Calculations on 1:2 ordered perovskite barium calcium niobate with r2SCAN+rVV10 yield a bulk modulus of 136 GPa.
Calculations on triclinic LiSiF5 in P-1, No. 2 with r2SCAN+rVV10 yield a bulk modulus of 50 GPa.